Sr2HfZrO6 (Fm-3m) by PBEsol -> energy relative to the Pmna structure 46.44 meV/atom